First-principles data

At the r2SCAN meta-GGA level, orthorhombic Pd₄PtSn in Cmmm, No. 65 shows a cell volume per atom of 15.7 Å3/atom. At the r2SCAN meta-GGA level, tetragonal Ga₂Pt₄ScZn in P4/mmm, No. 123 shows a DOS at the Fermi level (SOC included) of 0.26 per eV per atom.